Calculated properties

crystal	symmetry	theory	result
rhombohedral CePa<sub>3</sub>Se<sub>8</sub>	R-3m, #166	r2SCAN+rVV10	magnetization 0.11 T; spin polarization at E<sub>F</sub> 100 %
monoclinic MgPt<sub>6</sub>B<sub>3</sub>	Cm, #8	r2SCAN	density of electronic states at ε<sub>F</sub> 0.24 per eV per atom